formula & space group & case & functional & cleavage energy [J/m^2] \\
\hline
ZrSSe & P3m1 & sheet, 2 layers & rev-vdW-DF2 & 0.33 \\